Calculations on Pb substituting for In (site 4 of 4) in In₄Ga₄As₇Sb (Pm, No. 6) (1 in 8) with HSE06 (remark: doubtful: it includes the strain energy of another functional's geometry) yield an energy of substitution of 1.49 eV.
Calculations on Zn substituting for Ga (next to 4 As) in In₂Ga₂As₃Sb (Pmm2, No. 25) (1 in 8) with HSE06 (remark: doubtful) yield an energy of substitution of 0.70 eV.
With PBEsol, we obtain for Ga substituting for Zn in ZnIr₂Te₄ (I4₁/amd, No. 141) (1 in 4) an energy of substitution of 0.43 eV.
With r²SCAN, we obtain for C substituting for Si in stannite-type Cu₂HgSiTe₄ (1 in 4) an energy of substitution of 3.51 eV.
Calculations on C substituting for N in CaSnN₂ (I-42d, No. 122) (1 in 16) with PBEsol yield an energy of substitution of 3.47 eV.
With HSE06, we obtain for Be substituting for Sb (6-fold site) in Sb₄Te₃ (R-3m, No. 166) (1 in 16) an energy of substitution of -0.06 eV.
Calculations on Lu substituting for Pt in fluorite-type PtAl₂ (1 in 16) with LDA (remark: doubtful: it includes the strain energy of another functional's geometry) yield an energy of substitution of 3.33 eV.
Calculations on Mn substituting for Cr (site 1 of 2) in Cr₃C₂ (Cmcm, No. 63) (1 in 18) with BEEF-vdW (remark: doubtful: it includes the strain energy of another functional's geometry) yield an energy of substitution of 0.11 eV.